Task: estimate the ωB97M-V/SMD//B3LYP-D4 with no outer waters result for the monoanion [TeF6(OH)]⁻ in water solution (heptacoordinate PBP geometry, S = 0).
Answer: partial charge on Te from IAO population analysis 3.02 e, mean IAO ligand charge ⟨q(F)⟩ -0.61 e, net IAO charge on coordinated hydroxide -0.39 e and IAO partial charge of the most positively charged hydrogen atom 0.437 e

Task: estimate the ωB97M-V/SMD//B3LYP-D4 with no outer waters result for aqueous [TeO2F2(OH)2]²⁻ (octahedral, singlet).
Answer: partial charge on Te from IAO population analysis 2.80 e, mean IAO ligand charge ⟨q(F)⟩ -0.69 e, mean IAO partial charge on the OH ligands -0.55 e, mean IAO partial charge per oxo oxygen -1.16 e and IAO partial charge of the most positively charged hydrogen atom 0.397 e